| compound | space group | case | theory | remark | result |
|---|---|---|---|---|---|
| Ga2GeS | I-42d | (110)-oriented surface, 4.0 Å slab | r2SCAN meta-GGA | - | ionization potential (IP) 5.37 eV |
| Al5NP3As | Imm2 | (010) surface, 7.5 Å film | HSE06 hybrid DFT | - | calculated band gap 1.77 eV |
| InN | F-43m | Ga(In) defect, site fraction 1/16 | v2-sregTM | - | calculated HOMO-LUMO energy gap ΔE_HL 0.000 eV |
| NpAu2Si2 | I4/mmm | Au(Si)^0 defect, 25-atom supercell, referenced to the pure elements | PBEsol+D3(BJ)-ATM | doubtful: it includes the strain energy of another functional's geometry | defect formation energy 0.66 eV |
| LaInO3 | P21/m | (010) surface, 8.2 Å film | r2SCAN+SOC | - | calculated smallest valence-to-conduction band gap at the same k-point 3.038 eV |
| In2GaN3 | Cc | Li(i)^0 defect, 36-atom supercell, referenced to the pure elements | r2SCAN+rVV10 | - | defect formation energy 0.81 eV |
| LiC2HO2 | P-1 | (010)-oriented surface, 9.4 Å slab | CHGNet 0.3.0+D3(BJ) (machine-learned potential) | - | surface energy 0.39 J m-2 |
| IrPtB4 | Pmm2 | - | r2SCAN meta-GGA | - | ρ_calc 12.15 g/cm3; average nearest-neighbor distance 1.910 Å; mean interatomic distance between iridium and its 8 nearest neighbouring atoms 2.214 Å; mean interatomic distance between platinum and its 8 nearest neighbouring atoms 2.236 Å |